Simulation summary

We ran r²SCAN+rVV10 on Y,W co-doped antipolar orthorhombic Pbca Hf0.5Zr0.5O2 with 12.5% Y and 6.25% W on the cation sites (fully relaxed, single Hf13Zr13Y4W2O64 SQS) and found that its mean net Bader charge of Y is 2.25 e, its mean net Bader charge of Hf is 2.73 e, its mean net Bader charge of Zr is 2.69 e, its mean net Bader charge of W is 3.13 e and its mean net Bader charge of O is -1.34 e.